DFT results

| Crystal | Functional | Remark | Energy at the lower step edge relative to the terrace [eV] |
|---|---|---|---|
| isolated palladium adatom at a B step on Pd(111) | r²SCAN+rVV10 | the slab's magnetism may be an artefact | -0.775 |
| single Fe adatom at a triangular-microfacet step edge (B step) on the (111) face of Ag | RPBE | - | -0.543 |